DFT results

formula; theory; r2SCAN-BTE κ_l ∥ a at room temperature [W/(m K)]; κ_ph(300 K) parallel to b from the Peierls–Boltzmann equation at the r²SCAN level [W/(m K)]; c-axis lattice thermal conductivity at room temperature from the Boltzmann transport equation with r2SCAN [W/(m K)]; phonon mean-free-path at a normalised accumulated thermal conductivity of 0.5 at room temperature (Peierls–Boltzmann equation, r²SCAN) [nm]; κ_L (avg., isotopically pure, 300 K, r2SCAN-BTE) [W/(m K)]; four-phonon scattering rate of heat-carrying phonons normalized to their total rate at room temperature (Boltzmann equation, r2SCAN functional) [%]; experimental value
GaN; DFT-r2SCAN; 229.96; 229.96; 231.70; 357.5; 314.72; 5.7; thermal conductivity 2 W/(cm K), or 200 W/(m K) (single crystal, 1e+18 carriers per cm³, in the basal plane, 298 K, n-type, laser flash), thermal conductivity 2 W/(cm K) (single crystal, 1e+18 carriers per cm³, along c, 298 K, n-type, laser flash)